## Sr3SnTe4 (space group Pm-3m)
r2SCAN+rVV10 results
mass per unit volume: 5.16 g cm⁻³
energy relative to competing phases: 22 meV per atom
cohesive energy per atom: 3.99 eV per atom

## NaLi2InP2 (space group I-42d)
r2SCAN+rVV10 results
mass per unit volume: 2.96 g cm⁻³
energy relative to competing phases: 41 meV per atom
cohesive energy per atom: 2.97 eV per atom